Simulation summary

At the r²SCAN level, RhFr2F5 (P4/mmm, tetragonal) shows a formation energy from the elements of -2.44 eV/atom.
According to MACE-MPA-0 (machine-learned potential), ordered Sc0.4Ga0.6N (Imm2, orthorhombic) has a formation energy from the elements of -0.91 eV/atom.
According to GGA-PBEsol, ZrP (Fm-3m) has a formation energy from the elements of -1.44 eV/atom.
At the r²SCAN+D4 level, KCsTe (R-3m, rhombohedral) shows a formation energy from the elements of -1.20 eV/atom.
At the GGA-PBEsol level, V2GeC (P63/mmc, hexagonal) shows a formation energy from the elements of -0.59 eV/atom.
At the PET-OMat-S (machine-learned potential) level, Mn4Mg4Si3Ge (I4mm, tetragonal) (remark: not the ground state) shows a formation energy from the elements of -0.25 eV/atom.
According to BEEF-vdW, Ta3W3Li4 (Amm2) has a formation energy from the elements of 0.49 eV/atom.
At the SCAN+rVV10 level, Ga2Ti4CN (P-3m1, trigonal) (remark: doubtful: it includes the strain energy of another functional's geometry) shows a formation energy from the elements of -1.14 eV/atom.
At the GGA-PBEsol level, SnNbTi2 (Cmcm, orthorhombic) shows a formation energy from the elements of -0.38 eV/atom.
According to HSE, Al2C (P-3m1, trigonal) has a formation energy from the elements of -0.06 eV/atom.
At the HSE level, ZrTaGa4Al6 (I-42m) shows a formation energy from the elements of -0.21 eV/atom.
According to RPA@r²SCAN, BiLiF6 (P312, trigonal) has a formation energy from the elements of -2.20 eV/atom.
According to PET-MAD-S 1.6 (machine-learned potential), HgCd2ZnSe4 (Cm, monoclinic) has a formation energy from the elements of -0.65 eV/atom.
According to MS-B86bl, Al4InAuY (P4/mmm, tetragonal) has a formation energy from the elements of -0.36 eV/atom.
At the GGA-PBEsol level, SnPb3STe3 (R3m, rhombohedral) shows a formation energy from the elements of -0.39 eV/atom.
According to WC, ZnPdPtSc (I-4m2, tetragonal) (remark: doubtful: it includes the strain energy of another functional's geometry) has a formation energy from the elements of -0.91 eV/atom.